At the r2SCAN+rVV10 level, the reaction RuO4 → RuO3* + O* at a full inhibitor layer of aniline (bound by aniline → C6H6N* + ½ H2; 1.9 per nm²), less one molecule per cell, on Ru (0001), bare (1.57 nm² cell) (remark: an unconfirmed saddle) shows a transition-state Ru-O distance of the reacting pairs, shorter of the two of 2.04 Å and a transition-state Ru-O distance of the reacting pairs, longer of the two of 2.33 Å.
At the r2SCAN+rVV10 level, the reaction [C5H9O2]* + Ru(tmm)(CO)3 → [C5H9O2]Ru(tmm)(CO)2* + CO (Ru(tmm)(CO)3 = tricarbonyl(trimethylenemethane)ruthenium) at a full inhibitor layer of pivalic acid (bound by tBuCOOH + OH* → C5H9O2* + H2O; 2.8 per nm²) on amorphous SiO$_2$ with 4.1 OH/nm² (1.45 nm² cell) (remark: an unconfirmed saddle; one patch of a glass that a learned potential made; the slab has a lower form) shows a TS bond length of the reacting Ru–O pair of 2.70 Å and a TS bond length of the reacting Ru–C pair of 2.89 Å.
At the r2SCAN+rVV10 level, the reaction Ru(tmm)(CO)3 → Ru(tmm)(CO)2* + CO (Ru(tmm)(CO)3 = tricarbonyl(trimethylenemethane)ruthenium) at a full inhibitor layer of butylphosphonic acid (bound by BuPO3H2 + OH* → PC4H10O3* + H2O; 1.4 per nm²) on amorphous WO3 with 4.1 OH per nm² (a model of tungsten's native oxide) (1.46 nm² cell) (remark: an unconfirmed saddle; one patch of a glass that a learned potential made) shows a TS bond length of the reacting Ru–O pair of 2.72 Å and a TS bond length of the reacting Ru–C pair of 2.80 Å.
At the r2SCAN+rVV10 level, the reaction RuO4 → RuO3* + O* at a full inhibitor layer of acetylacetone (enol) (bound by Hacac → C5H7O2* + ½ H2; 2.7 per nm²) on bare Cu(111) (1.48 nm² cell) (remark: the inhibitors move aside, over an unknown barrier) shows a TS bond length of the reacting Ru–O pair of 2.43 Å, a TS bond length of the reacting Ru–Cu pair of 2.84 Å and a TS bond length of the reacting O–Cu pair of 1.94 Å.
At the r2SCAN+rVV10 level, the reaction [C5H7O2]* + Ru(tmm)(CO)3 → [C5H7O2]Ru(tmm)(CO)2* + CO (Ru(tmm)(CO)3 = tricarbonyl(trimethylenemethane)ruthenium) at a full inhibitor layer of acetylacetone (enol) (bound by Hacac + OH* → C5H7O2* + H2O; 3.1 per nm²) on amorphous Ta$_2$O$_5$ with 4.7 OH/nm² (1.27 nm² cell) (remark: an unconfirmed saddle; one patch of a glass that a learned potential made; the slab has a lower form) shows a TS bond length of the reacting Ru–O pair of 2.65 Å and a TS bond length of the reacting Ru–C pair of 2.56 Å.
According to r2SCAN+rVV10, the reaction Ru(tmm)(CO)3 → Ru(tmm)(CO)2* + CO (Ru(tmm)(CO)3 = tricarbonyl(trimethylenemethane)ruthenium) at a full inhibitor layer of (dimethylamino)trimethylsilane (bound by SiMe3(NMe2) + H* → SiC3H9* + C2H7N; 2.7 per nm²) on native oxide of molybdenum, modeled as amorphous MoO$_3$ with 4.1 OH per nm² (1.46 nm² cell) (remark: one patch of a glass that a learned potential made) has a TS bond length of the reacting Ru–O pair of 2.82 Å and a TS bond length of the reacting Ru–C pair of 2.99 Å.
At the r2SCAN+rVV10 level, the reaction [C2H3O2]* + Ru(tmm)(CO)3 → [C2H3O2]Ru(tmm)(CO)2* + CO (Ru(tmm)(CO)3 = tricarbonyl(trimethylenemethane)ruthenium) at a full inhibitor layer of acetic acid (bound by AcOH → C2H3O2* + ½ H2; 7.4 per nm²), less one molecule per cell, on W (110), bare (1.48 nm² cell) (remark: an unconfirmed saddle) shows a TS bond length of the reacting Ru–O pair of 2.71 Å and a TS bond length of the reacting Ru–C pair of 2.63 Å.
According to r2SCAN+rVV10, the reaction [C5H7O2]* + Ru(tmm)(CO)3 → [C5H7O2]Ru(tmm)(CO)2* + CO (Ru(tmm)(CO)3 = tricarbonyl(trimethylenemethane)ruthenium) at a full inhibitor layer of acetylacetone (enol) (bound by Hacac → C5H7O2* + ½ H2; 2.4 per nm²) on Pt (111), bare (1.67 nm² cell) (remark: an unconfirmed saddle) has a TS bond length of the reacting Ru–O pair of 2.68 Å and a TS bond length of the reacting Ru–C pair of 2.79 Å.
At the r2SCAN+rVV10 level, the reaction Ru(tmm)(CO)3 → Ru(tmm)(CO)2* + CO (Ru(tmm)(CO)3 = tricarbonyl(trimethylenemethane)ruthenium) at a full inhibitor layer of (dimethylamino)trimethylsilane (bound by SiMe3(NMe2) + H* → SiC3H9* + C2H7N; 3.0 per nm²), less one molecule per cell, on hydroxylated monoclinic ZrO2(-111), with 4.5 bridging OH per nm² (1.33 nm² cell) (remark: an unconfirmed saddle) shows a TS bond length of the reacting Ru–O pair of 2.82 Å and a TS bond length of the reacting Ru–C pair of 2.89 Å.
At the r2SCAN+rVV10 level, the reaction [C2H3O2]* + Ru(tmm)(CO)3 → [C2H3O2]Ru(tmm)(CO)2* + CO (Ru(tmm)(CO)3 = tricarbonyl(trimethylenemethane)ruthenium) at a full inhibitor layer of acetic acid (bound by AcOH + NH2* → C2H3O2* + NH3; 4.3 per nm²) on amorphous Si$_3$N$_4$ film surface with NH$_2$ and NH site densities of 4.3 and 4.3 nm⁻², respectively (1.16 nm² cell) (remark: an unconfirmed saddle; one patch of a glass that a learned potential made; the slab has a lower form) shows a TS bond length of the reacting Ru–O pair of 2.65 Å and a TS bond length of the reacting Ru–C pair of 2.72 Å.
According to r2SCAN+rVV10, the reaction [C5H7O2]* + Ru(tmm)(CO)3 → [C5H7O2]Ru(tmm)(CO)2* + CO (Ru(tmm)(CO)3 = tricarbonyl(trimethylenemethane)ruthenium) at a full inhibitor layer of acetylacetone (enol) (bound by Hacac + OH* → C5H7O2* + H2O; 3.6 per nm²) on amorphous Al2O3 with 7.2 OH per nm² (1.11 nm² cell) (remark: an unconfirmed saddle; one patch of a glass that a learned potential made; the slab has a lower form) has a TS bond length of the reacting Ru–O pair of 2.80 Å and a TS bond length of the reacting Ru–C pair of 2.78 Å.
At the r2SCAN+rVV10 level, the reaction RuO4 → RuO3* + O* at a full inhibitor layer of CF3COOH (bound by CF3COOH → C2O2F3* + ½ H2; 5.6 per nm²) on pristine (100) surface of TiN (1.78 nm² cell) (remark: other bonds change too; the inhibitors move aside, over an unknown barrier) shows a TS bond length of the reacting Ru–O pair of 2.67 Å and a TS bond length of the reacting O–Ti pair of 1.65 Å.
At the r2SCAN+rVV10 level, the reaction Ru(tmm)(CO)3 → Ru(tmm)(CO)2* + CO (Ru(tmm)(CO)3 = tricarbonyl(trimethylenemethane)ruthenium) at a full inhibitor layer of (dimethylamino)trimethylsilane (bound by SiMe3(NMe2) + H* → SiC3H9* + C2H7N; 2.5 per nm²) on amorphous HfO$_2$ with 6.7 OH/nm² (1.19 nm² cell) (remark: an unconfirmed saddle; one patch of a glass that a learned potential made) shows a TS bond length of the reacting Ru–O pair of 2.79 Å and a TS bond length of the reacting Ru–C pair of 2.38 Å.
At the r2SCAN+rVV10 level, the reaction Ru(tmm)(CO)3 → Ru(tmm)(CO)2* + CO (Ru(tmm)(CO)3 = tricarbonyl(trimethylenemethane)ruthenium) at a full inhibitor layer of butanethiol (bound by BuSH + OH* → C4H9S* + H2O; 3.8 per nm²), less one molecule per cell, on amorphous RuO$_2$ film on Ru(0001) bearing 3.8 OH/nm² (model of the native oxide on Ru) (1.57 nm² cell) (remark: a spectator ligand has slipped on or left its metal; an unconfirmed saddle; one patch of a glass that a learned potential made; the reference layer relaxed to a lower form) shows a TS bond length of the reacting Ru–O pair of 2.20 Å and a TS bond length of the reacting Ru–C pair of 2.09 Å.
According to r2SCAN+rVV10, the reaction [C5H7O2]* + Ru(tmm)(CO)3 → [C5H7O2]Ru(tmm)(CO)2* + CO (Ru(tmm)(CO)3 = tricarbonyl(trimethylenemethane)ruthenium) at a full inhibitor layer of acetylacetone (enol) (bound by Hacac → C5H7O2* + ½ H2; 3.3 per nm²) on Mo (110), bare (1.54 nm² cell) (remark: an unconfirmed saddle) has a TS bond length of the reacting Ru–O pair of 2.78 Å and a TS bond length of the reacting Ru–C pair of 2.68 Å.
According to r2SCAN+rVV10, the reaction [C5H13O2Si]* + Ru(tmm)(CO)3 → [C5H13O2Si]Ru(tmm)(CO)2* + CO (Ru(tmm)(CO)3 = tricarbonyl(trimethylenemethane)ruthenium) at a full inhibitor layer of trimethoxy(propyl)silane (bound by Si(nPr)(OMe)3 + H* → SiC5H13O2* + CH4O; 2.0 per nm²) on amorphous TiO$_2$ with 4.1 OH/nm² (1.46 nm² cell) (remark: an unconfirmed saddle; one patch of a glass that a learned potential made) has a TS bond length of the reacting Ru–O pair of 2.73 Å and a TS bond length of the reacting Ru–C pair of 2.70 Å.